Calculated properties

Within HSE, polar orthorhombic (Pca21) HfO2 with Y on 12.5% of the cation sites and Ta on 12.5% of the cation sites (stress-free, Hf24Y4Ta4O64 SQS supercell, one configuration) is found to have an orientationally averaged static dielectric constant, clamped cell of 22.6, a low-frequency dielectric constant along [100], the long axis, at constant strain of 19.6, a clamped static relative permittivity along b of 24.7 and an εcc(0) at fixed strain, c being the polar axis of 23.5.
Within LDA, TiO2 anatase ((100) film at +3% biaxial strain, space group Imma, the ideal anatase cell's axes, single domain at 0 K and fixed strain) (remark: the same calculation in r2SCAN+rVV10 missed its lab check) is found to have an average static permittivity ⟨εs⟩ of 59.1, a total (electronic + ionic) out-of-plane dielectric constant of 41.4, a static κ along the a axis of 41.4, a static dielectric tensor component εbb of 108 and an εc(0) of 27.6.